Calculated properties

Sr2OBr2 in Cmmm, in the Sr2OCl2 lattice | HSE06@PBE | calculated smallest direct gap: 4.890 eV